Computed values

According to HSE06 on r2SCAN geometries, α-Ga₂O₃ (R-3c) with Ta/(Ta+Ga) = 6.25% (2.6×10²¹ cm⁻³) (periodic dopants in charge state q = 0, undoped lattice parameters from r2SCAN, w/o SOC) (remark: not checked against measurements; dopant states pin the Fermi level, so the carrier count is an estimate) has a minority-channel Ta d-level centroid in the conduction band, E − E_VBM of 7.96 eV, a lowest energy of the minority-spin Ta d-like level lying in the conduction band, measured from the valence-band maximum of 7.51 eV, a top of the spin-minority Ta d states lying in the conduction band relative to the valence band maximum of 8.44 eV, an occupancy of the minority-spin Ta d resonance in the conduction band of 0.0 % and a localisation on Ta of the minority-spin Ta d level resonant in the conduction band of 53 %.